Calculated properties

SrPtWO<sub>6</sub> (P312), neutral interstitial helium, cell size N<sub>atoms</sub> = 27 by HSE06 => maximum host-atom displacement 0.034 Å
Ta2W4Mo (R-3m), neutral H interstitial, 28-atom cell by r2SCAN => maximum host-atom displacement 0.063 Å